crystal, symmetry, system, method, remark, result
Sm2Se2S, Pnma, -, HSE06, 4f levels left out, computed smallest direct gap 1.07 eV; computed energy gap including spin-orbit interaction 0.96 eV
MnSI, Pmmn, -, r2SCAN+rVV10, -, ρ 4.51 g/cm3; formation energy with respect to competing phases 60 meV atom⁻¹; cohesive energy per atom 3.41 eV per atom; DOS at the Fermi level 0.61 per eV per atom
MgMn2SnO6, #146, -, r2SCAN+U, -, modulus of elasticity in shear 78 GPa; E-modulus 202 GPa
MgBeSi2P4, #82, -, r2SCAN, -, mean atomic volume 18.8 Å³/atom
HfTa5Nb6, #71, -, r2SCAN, -, mean atomic volume 18.3 Å³/atom
Cd5OS4, #119, sodium-on-cadmium substitution, "the study of a defect (r2SCAN, against HSE06's band edges, with one trapped carrier's self-interaction removed)", -, "defect formation energy at mid-gap under the most favorable growth conditions 1.41 eV; defect formation energy E_f (most stable site, E_F at mid-gap, growth conditions favoring the defect) 1.41 eV"
Ca2PN3, #36, -, r2SCAN, -, net magnetization 0.00 μ_B/atom
Sc3ReSi3, #62, -, r2SCAN, -, ρ 5.58 g/cm3; formation energy with respect to competing phases 10 meV atom⁻¹; cohesive energy per atom 5.59 eV per atom; DOS at the Fermi level 0.32 per eV per atom